Simulation summary

ωB97M-V//ωB97X-D3(BJ) run on electron-attachment-induced cleavage of vapor-phase COI2 into neutral CI2 and the atomic oxygen anion (remark: not checked against measurements) finished: thermodynamic threshold energy at 0 K = 5.95 eV
CCSD(T)//ωB97X-D3(BJ) run on gas-phase ion-pair formation e⁻ + TaCl(NMe2) → Ta(NMe2)⁺ + Cl⁻ + e⁻ (remark: not checked against measurements; a ground state's spin is unsure) finished: thermodynamic threshold energy at 0 K = 8.13 eV
B2GP-PLYP-D3(BJ)//ωB97X-D3(BJ) run on gas-phase dipolar dissociation e⁻ + Rh(CO) → CO⁺ + Rh⁻ + e⁻ (remark: not checked against measurements; an atom's spin-orbit lowering may be too small) finished: thermodynamic threshold energy at 0 K = 15.40 eV
B2GP-PLYP-D3(BJ)//ωB97X-D3(BJ) run on reaction Al(CF3)2(g) + e⁻ → Al(CF3)(g) + CF3⁺(g) + 2e⁻ (remark: not checked against measurements) finished: thermodynamic threshold energy at 0 K = 10.64 eV
ωB97M-V//ωB97X-D3(BJ) run on ion-pair production in the gas phase (e + CF3CH2CH3 → CH3CHCF3⁺ + H⁻ + e), parent molecule: 1,1,1-trifluoropropane (remark: not checked against measurements) finished: thermodynamic threshold energy at 0 K = 12.27 eV
PBE0-D3(BJ)//ωB97X-D3(BJ) run on gas-phase dissociative electron attachment e⁻ + SiMe3(tBu) → SiMe2(tBu) + CH3⁻ (remark: not checked against measurements) finished: thermodynamic threshold energy at 0 K = 3.85 eV
PBE0-D3(BJ)//ωB97X-D3(BJ) run on gas-phase dissociative electron attachment e⁻ + ZnMe(GeH3) → Zn(GeH3) + CH3⁻ (remark: not checked against measurements) finished: thermodynamic threshold energy at 0 K = 2.96 eV
CCSD(T)//ωB97X-D3(BJ) run on dissociative electron attachment to gas-phase IO yielding I⁻ and O (remark: not checked against measurements) finished: thermodynamic threshold energy at 0 K = -0.71 eV
r2SCAN-D4//ωB97X-D3(BJ) run on electron-attachment-induced cleavage of vapor-phase SOF4 into neutral SF4 and the atomic oxygen anion (remark: not checked against measurements) finished: thermodynamic threshold energy at 0 K = 2.31 eV
B2GP-PLYP-D3(BJ)//ωB97X-D3(BJ) run on gas-phase dissociative ionization e⁻ + HfCp2(OMe)2 → HfCp(OMe)2⁺ + Cp + 2 e⁻ (remark: not checked against measurements) finished: thermodynamic threshold energy at 0 K = 9.39 eV
PBE0-D3(BJ)//ωB97X-D3(BJ) run on electron-impact production of S⁺ from gaseous WS with neutral W and 2 free electrons in the final state (remark: not checked against measurements; includes a large, rough spin-orbit shift; a ground state's spin is unsure) finished: thermodynamic threshold energy at 0 K = 15.12 eV
ωB97M-V//ωB97X-D3(BJ) run on the gas-phase dissociative ionization e⁻ + BMe2(AsH3) → BMe2⁺ + AsH3 + 2 e⁻ (remark: not checked against measurements; the neutral has a lower form) finished: thermodynamic threshold energy at 0 K = 6.29 eV